DFT results

KC3ON4H (Fdd2) was studied in r²SCAN, where its net magnetic moment μ equals 0.00 Bohr magnetons per atom.
Within r²SCAN, CaTiN2 (Cmc2_1) is found to have a net magnetic moment μ of 0.00 Bohr magnetons per atom.
Within r²SCANh, AgZn23O24 (C2/m) (remark: the magnetic order is undecided) is found to have a net magnetic moment μ of 0.02 Bohr magnetons per atom.
full-Heusler Na2TlSb was studied in r²SCAN+rVV10, where its net magnetic moment μ equals 0.00 Bohr magnetons per atom.
Within r²SCAN, NaLa10Ru6Rh4Si8O (Amm2) is found to have a net magnetic moment μ of 0.02 Bohr magnetons per atom.
Rb2Th4SbO4(AsO4)5 (C2) was studied in r²SCAN, where its net magnetic moment μ equals 0.00 Bohr magnetons per atom.
bismuth(III) oxide (P23) was studied in r²SCAN, where its net magnetic moment μ equals 0.00 Bohr magnetons per atom.
Within r²SCAN, NpHfC2 (R-3m) is found to have a net magnetic moment μ of 0.00 Bohr magnetons per atom.
ErPt5Ga2 (I4/mmm) was studied in r²SCAN (remark: 4f moments left out), where its net magnetic moment μ equals 0.00 Bohr magnetons per atom.
Within HSE, ScCuSn (P63mc) is found to have a net magnetic moment μ of 0.00 Bohr magnetons per atom.
Within r²SCAN+rVV10, SrTa2Se4 (Pbcm) is found to have a net magnetic moment μ of 0.00 Bohr magnetons per atom.
Zr4Ni4Sn3Sb (P-43m) was studied in r²SCAN, where its net magnetic moment μ equals 0.00 Bohr magnetons per atom.
Sr2BN2F (Pnma) was studied in r²SCAN, where its net magnetic moment μ equals 0.00 Bohr magnetons per atom.
bismuth scandate (R-3) was studied in r²SCAN, where its net magnetic moment μ equals 0.00 Bohr magnetons per atom.
Within r²SCAN+U+rVV10, sodium cuprate(III) (C2/m) is found to have a net magnetic moment μ of 0.00 Bohr magnetons per atom.
Within r²SCAN, strontium metatantalate (P-31m) is found to have a net magnetic moment μ of 0.00 Bohr magnetons per atom.
Within r²SCAN+rVV10, Ge4Te3Se4 (P-1) is found to have a net magnetic moment μ of 0.00 Bohr magnetons per atom.
Within r²SCAN, dithallium telluride (P6_3/mmc) is found to have a net magnetic moment μ of 0.00 Bohr magnetons per atom.
La3Th2Ti2N8 (I4mm) was studied in r²SCAN, where its net magnetic moment μ equals 0.00 Bohr magnetons per atom.
Within HSE, Ba12H5I12F7 (P222) is found to have a net magnetic moment μ of 0.00 Bohr magnetons per atom.
Within r²SCAN, NiAg4O (R3m) is found to have a net magnetic moment μ of 0.00 Bohr magnetons per atom.
Within r²SCAN+rVV10, MgHgS2 (I-42d) is found to have a net magnetic moment μ of 0.00 Bohr magnetons per atom.
Within r²SCAN, BaW6O12 (R-3) is found to have a net magnetic moment μ of 0.00 Bohr magnetons per atom.
Within r²SCAN, LiRhAl2 (R-3m) is found to have a net magnetic moment μ of 0.00 Bohr magnetons per atom.
NaCo3Ge4 (R-3m) was studied in r²SCAN, where its net magnetic moment μ equals 0.00 Bohr magnetons per atom.
Cs6As2Se7 (P2_1) was studied in HSE06+D3, where its net magnetic moment μ equals 0.00 Bohr magnetons per atom.
In(SeH)Se (Cc) was studied in r²SCAN, where its net magnetic moment μ equals 0.00 Bohr magnetons per atom.
Within r²SCANh, TlGe52Bi (R3m) is found to have a net magnetic moment μ of 0.00 Bohr magnetons per atom.
Within r²SCAN+rVV10, HgOS (R3) is found to have a net magnetic moment μ of 0.00 Bohr magnetons per atom.
GeAsS3Cl (P-3) was studied in HSE06+D3, where its net magnetic moment μ equals 0.00 Bohr magnetons per atom.
Within HSE, Cu2BeHfTe4 (P-42m) is found to have a net magnetic moment μ of 0.00 Bohr magnetons per atom.
scandium(III) telluride (Fddd) was studied in r²SCAN+rVV10, where its net magnetic moment μ equals 0.00 Bohr magnetons per atom.